scalar-relativistic r2SCAN run on Mn + Co system (two neutral atoms in free space), Co → Mn (at rest), vs. E_lab, classical scattering on the repulsive part of V(r), lowest state found (remark: not checked against measurements) finished: nuclear stopping cross-section εn at an incident energy of 207 eV = 304 eV Å², nuclear stopping cross-section εn at an incident energy of 622 eV = 576 eV Å², nuclear stopping cross-section εn at an incident energy of 2073 eV = 1050 eV Å², nuclear stopping cross-section εn at an incident energy of 6218 eV = 1680 eV Å²
DFT (PBEsol) run on polar o-ZrO2 co-doped on the cation sublattice with Mg (3.12%) and W (3.12%), cell and ions relaxed to zero stress, single Zr30MgWO64 SQS cell (remark: not checked against measurements) finished: unit-cell edge length a = 5.251 Å, lattice constant b = 5.042 Å, unit-cell edge c = 5.065 Å
HSE06 hybrid DFT run on hafnium zirconate [P21, No. 4], W on the Zr site, chemically ordered alloy (remark: a further charge may be stable) finished: most positive stable charge = 2 e
transition-state theory on r2SCAN+rVV10 run on amorphous Si3N4 with 4.3 NH2 and 4.3 NH per nm², etch step (*N)2(*NH)SiF + HF(g) + H2O(g) → (*N)(*NH)SiF2 + *NH + H2O(g) (HF breaking the Si-N back bond (to *N), with H2O as the proton's relay), at the Si that starts bonded to F at 1.61, N at 1.70, N at 1.78 and N at 1.82 Å, whose 1.78 Å bond breaks, 1.16 nm² cell (remark: this method missed its lab check on barriers; a lower path may exist; its edge-sharing tetrahedra may be unusually reactive; one patch of a glass that a learned potential made; one site of one small amorphous model; the surface is metastable, as it has a lower form) finished: common logarithm of the rate coefficient in s⁻¹ for crossing the barrier from the adsorbed state at 25 °C = -12.3, common logarithm of the rate coefficient in s⁻¹ for crossing the barrier from the adsorbed state at 250 °C = -2.1, common logarithm of the rate coefficient in s⁻¹ for crossing the barrier from the adsorbed state at 600 °C = 3.3